Computed values

We ran r²SCAN+SOC on a V_S× center (site 6 of 8) in triclinic TaW₂MoS₈ (P1) (24-atom supercell, referenced to the pure elements) (remark: doubtful: it includes the strain energy of another functional's geometry) and found that its defect formation enthalpy ΔHf is 2.86 eV. When the tetragonal BaScSi (100) surface (P4/nmm) (11.9 Å thick layer) is calculated with PBEsol, the near-Fermi-level density of states (DOS, window half-width ≈ 0.2 eV) is 1.079 states/eV per atom. We ran HSE06 on a Cd_Pd center (next to 2 Ga, 2 Ge and 7 Pd) in orthorhombic Pd₈GaGe₂ (Immm) (doped with 12.5% cadmium) and found that its near-Fermi-level density of states (DOS, window half-width ≈ 0.4 eV) is 0.225 states/eV per atom. We ran PET-OMAD-S (machine-learned potential) on the tetragonal Zr₃Au₂In (110) surface (P4/mmm) (8.7 Å thick layer) and found that its specific surface energy is 1.42 J m⁻².